First-principles data

crystal; symmetry; system; theory; remark; E_b to the dislocation (E_b > 0 attractive), E_F − E_VBM = 0.34 eV [eV]; E_b to the dislocation (E_b > 0 attractive), E_F − E_VBM = 2.18 eV [eV]
silicon carbide (SiC); F-43m; fluorine interstitial at the Si-core Lomer edge dislocation, Burgers vector 1/2⟨110⟩, line along ⟨110⟩, glide plane (001), core structure: 5/7 ring, one defect per 12.3 Å of line; HSE06 on r2SCAN geometries; "the same calculation in r2SCAN missed its lab check in Si; the crystal between the cell's cores is strongly sheared"; 4.83; 3.12